Simulation summary

We ran r2SCAN+U on Ca<sub>2</sub>Co<sub>3</sub>O<sub>8</sub> (R-3m) (remark: the magnetic order is undecided) and found that its maximum magnetic moment on an individual atom is 0.95 μ_B, its saturation magnetisation μ_0M_s is 0.24 T and its energetic preference for ferromagnetism over the lowest-lying alternative ordering is 0.0 meV per magnetic atom.
When BaHfTe<sub>3</sub> (Pnma) is calculated with r2SCAN+rVV10, the ΔH<sub>f</sub> is -1.43 eV atom⁻¹.
When PbHfGe4O12 (C2/m) is calculated with r2SCAN+rVV10, the total magnetic moment per atom is 0.00 μB/atom.
We ran r2SCAN+rVV10 on Ta<sub>2</sub>MoBSb (Cmcm) and found that its ΔH<sub>f</sub> is -0.39 eV atom⁻¹.
When Li<sub>2</sub>CuSbS<sub>4</sub> (I-42m) is calculated with r²SCAN, the D<sub>calc</sub> is 3.30 g cm⁻³, the decomposition energy (negative if stable) is 21 meV per atom and the cohesive energy is 3.43 eV atom⁻¹.
When Mn<sub>8</sub>AlSi<sub>15</sub>O<sub>40</sub> (P1) is calculated with r2SCAN+U (remark: the magnetic order is undecided), the maximum magnetic moment on an individual atom is 4.19 μ_B, the saturation magnetisation μ_0M_s is 0.36 T and the energetic preference for ferromagnetism over the lowest-lying alternative ordering is -1 meV per magnetic atom.
When Ca<sub>4</sub>Bi<sub>2</sub>O (I4/mmm) (elements: metals) is calculated with r2SCAN+rVV10, the minimum anti-site pair energy is 7.21 eV.
When Mg3RuW4O16 (P-1) is calculated with r2SCAN+U, the ΔH<sub>f</sub> is -2.30 eV atom⁻¹.